Simulation summary

SrCuAs (I41md), Lu substituting for Sr, 1 in 10 | HSE06 | substitution energy: 0.49 eV
Pb₂SnSe₂Te (P3m1), point defect Bi_Sn, on 1 of 4 sublattice sites | r²SCAN+rVV10 | substitution energy: 0.70 eV
KNaNb₂O₆ (KNN) (Pm), point defect Cl_O (site 1 of 6), on 1 of 24 sublattice sites | HSE06 (remark: doubtful: it includes the strain energy of another functional's geometry) | substitution energy: 2.62 eV
ScCu5 (P6/mmm), Zn substituting for Cu (6-fold site), 1 in 30 | GGA-PBEsol | substitution energy: -0.16 eV
Ti₂VMo₅ (I4/mmm), point defect Ta_V, on 1 of 4 sublattice sites | BLYP (remark: doubtful: it includes the strain energy of another functional's geometry) | substitution energy: -0.16 eV
KNbO₃ (potassium niobate) (Fd-3m), point defect Hf_Nb, on 1 of 8 sublattice sites | MACE-MPA-0 (machine-learned potential) | substitution energy: -2.01 eV
Mg₃Sc₁₂Zr (P4/mmm), point defect Hf_Sc (site 2 of 5), on 1 of 24 sublattice sites | optB88-vdW (remark: doubtful: it includes the strain energy of another functional's geometry) | substitution energy: 0.02 eV
Mg4STe3 (Pmm2), As substituting for S, 1 in 4 | LDA (remark: doubtful: it includes the strain energy of another functional's geometry) | substitution energy: 2.93 eV